Calculated properties

- a-InGaZnO₄ obtained at a quenching rate of 3 K ps⁻¹, Ga atom (bonded to 5 O; 3.91 Å from the defect) at interstitial H (charge -1; as H on metal; nearest metals Zn at 1.7 Å, Zn at 1.9 Å, In at 2.2 Å, Ga at 2.7 Å and Ga at 3.1 Å): r2SCAN meta-GGA (remark: such values missed their lab check; a learned potential made the glass; usually not the lowest form at this charge; includes a lasting rearrangement of the glass) ⁷¹Ga quadrupolar coupling constant C_Q -16.8 MHz, EFG tensor asymmetry 0.48